substitutional defect Ge_Se in an unsupported 1T-PtSe₂ sheet one monolayer thick was studied in dielectric-dependent range-separated hybrid r²SCAN (remark: such values missed their lab check), where its ε(0/+1) − E_v equals 0.35 eV, its E_c − ε(0/+1) equals 2.12 eV, its Fermi-level position of the +1/0 charge-state transition, with the vacuum level as zero equals -6.09 eV, its ε(-1/0) − E_v equals 1.73 eV, its E_c − ε(-1/0) equals 0.74 eV and its Fermi-level position of the 0/-1 charge-state transition, with the vacuum level as zero equals -4.71 eV.
Within ωB97X-D3(BJ), gaseous GaCl2(NMe3) (name: dichloro(trimethylamine)gallium) is found to have a net Hirshfeld charge on the Ga atom of 0.26 e, a partial charge per Cl atom (Hirshfeld) of -0.28 e, a Hirshfeld charge on the trimethylamine ligand of 0.30 e, a Hirshfeld spin density on Ga of 0.69, a spin population (Hirshfeld) of each chlorine atom of 0.10 and a Hirshfeld spin population on the trimethylamine ligand of 0.1.
Within harmonic transition-state theory on optB88-vdW//rev-vdW-DF2, the reaction Ru(Me-amd)2* + O* → Ru(CH3NC(CH2)NCH3)(Me-amd)* + OH* on Ru(10-11) (Me-amd: N,N'-dimethylacetamidinate) (remark: the same calculation in rev-vdW-DF2 missed its lab check on barriers; a lower path, on which other bonds change too, may exist) is found to have a log10 k_fwd (s⁻¹ per site, unit coverages) at 200 °C of -0.1, a log10 k_fwd (s⁻¹ per site, unit coverages) at 300 °C of 2.3, a log10 k_fwd (s⁻¹ per site, unit coverages) at 400 °C of 3.9 and a log10 of the site-normalized backward rate constant in s⁻¹ at unit coverages, 300 °C of 3.4.
Within HSE06 hybrid DFT, a Si dangling bond back-bonded to two O atoms and one Si atom near the SiO₂/Si₀.₇₅Ge₀.₂₅(110) interface (Si₀.₇₅Ge₀.₂₅ strained to Si) (1.4 Å into the amorphous SiO2 from interface 1, total charge 0, reaction: Si• + H2O → Si-OH + H) (remark: one path at one site in one model; the released atom ends up bonded, not free; an end point may not be fully relaxed; the path dips below its start; not checked against measurements) is found to have a reaction energy, ΔE of -0.58 eV.